Calculated properties

Compound	Case	Theory	Remark	Segregation energy at the preferred site with respect to the substitutional position in bulk Mo (negative = exothermic) [eV]
bcc Mo Σ19 (116)[1-10] symmetric tilt grain boundary containing Ta	A = 0.61 nm² per solute	r2SCAN	this method missed its lab check	-0.21